[optB88-vdW//rev-vdW-DF2] reaction Ru(dmbd)(CO)3(g) + 6 HCOOH(g) → Ru(s) + 15 CO(g) + 11 H2(g), dmbd: 2,3-dimethylbutadiene (remark: this method missed its lab check, putting depositions too far uphill): reaction energy from total electronic energies = 17.17 eV, Gibbs reaction energy at 200 °C, all gases at 1 bar each = 1.70 eV, Gibbs reaction energy at 300 °C, all gases at 1 bar each = -0.90 eV, Gibbs reaction energy at 400 °C, all gases at 1 bar each = -3.52 eV
[rev-vdW-DF2] Mo(CH2CHCH2)4 (g) + 2 CH3OH (g) = Mo (s) + 4 CH3CHCH2 (g) + 2 HCHO (g) (remark: this method missed its lab check, putting depositions too far uphill): reaction energy from total electronic energies = 0.22 eV, Gibbs reaction energy at 200 °C, all gases at 1 bar each = -2.95 eV, Gibbs reaction energy at 300 °C, all gases at 1 bar each = -3.55 eV, Gibbs reaction energy at 400 °C, all gases at 1 bar each = -4.13 eV